r2SCAN predicts that an O atom (neighbours In at 2.04 Å (which has 5 O), In at 2.06 Å (4 O), In at 2.14 Å (4 O); 2.99 Å from the defect) at interstitial H (charge -1; as H on metal; nearest metals In at 1.7 Å, In at 3.0 Å, Ga at 3.2 Å, In at 3.3 Å and Zn at 3.6 Å) in reduced-density amorphous InGaZnO₄ (ρ = 4.75 g cm⁻³) (remark: such values missed their lab check; a learned potential made the glass; usually not the lowest form at this charge) has a ¹⁷O quadrupole coupling constant (C_Q) of 5.63 MHz and an EFG asymmetry parameter η of 0.25.